Formula  Case  Functional  Remark  Bader charge on the attacked Ge atom [e]  AIM charge on the departing selenium atom [e]  Partial charge (Bader) on the attacking H of the molecule [e]  Bader charge q(H) of the transferred atom [e]
non-crystalline GeSe2  reaction Ge-Se + H2 → Ge-H + H-Se of one molecule with one Ge-Se bond, at one 2.56 Å bond picked for a low transition state, with the attacked Ge bonded to 2 Se, and the leaving Se to 2 Ge at an angle of 111° to the bond, in the product  r2SCAN+rVV10  a learned potential made the glass; other bonds change too  0.68  -0.16  -0.37  -0.02